Computed values

Task: estimate the rev-vdW-DF2 result for cubic Sn3N4 (#220).
Answer: E_form 0.31 eV/atom

Task: estimate the PET-OMAD-S (machine-learned potential) result for Ge3Si (P3m1).
Answer: E_form 0.01 eV/atom

Task: estimate the DFT-PBE result for orthorhombic CuZn6O7 (#44).
Answer: E_form -1.26 eV/atom

Task: estimate the optB88-vdW result for monoclinic CoPd2NiGe4 (#6) (remark: doubtful: it includes the strain energy of another functional's geometry).
Answer: E_form -0.17 eV/atom

Q: What does r2SCAN+rVV10 give for monoclinic Ni3Ga2Sn2 (#8) (remark: doubtful: it includes the strain energy of another functional's geometry)?
A: The E_form is -0.23 eV/atom.

Task: estimate the DFT-PBEsol result for orthorhombic FeNbO4 (#22).
Answer: E_form -2.13 eV/atom

Task: estimate the DFT-PBEsol result for hexagonal MoPdGe (#189) (remark: doubtful: it includes the strain energy of another functional's geometry).
Answer: E_form -0.11 eV/atom

Task: estimate the PET-OMat-S (machine-learned potential) result for monoclinic GeMoS2Se2 (#8) (remark: doubtful: it includes the strain energy of another functional's geometry).
Answer: E_form -0.25 eV/atom